{"compound": "rhombohedral InNb6Te8", "space_group": "R-3, #148", "method": "r2SCAN", "density ρ [g/cm³]": 6.88, "formation energy ΔEcp relative to the most competing phases [meV per atom]": 94, "E_coh [eV atom⁻¹]": 4.37, "DOS(EF) [per eV per atom]": 0.45}
{"compound": "monoclinic TiF3 (titanous fluoride)", "space_group": "C2/c, #15", "measured": "TiF3 (R-3c): density = 3 g/cm³ (powder)", "method": "r²SCAN+U", "density ρ [g/cm³]": 3.15, "formation energy ΔEcp relative to the most competing phases [meV per atom]": -182}
{"compound": "orthorhombic zinc monoantimonide", "space_group": "Pbca, #61", "measured": "density = 6.383 g/cm³", "method": "r2SCAN", "density ρ [g/cm³]": 6.35, "formation energy ΔEcp relative to the most competing phases [meV per atom]": 1, "E_coh [eV atom⁻¹]": 2.08}
{"compound": "rhombohedral ordered MgTe0.5Se0.5", "space_group": "R3m, #160", "method": "r²SCAN+rVV10", "density ρ [g/cm³]": 3.58, "formation energy ΔEcp relative to the most competing phases [meV per atom]": 38, "E_coh [eV atom⁻¹]": 3.42}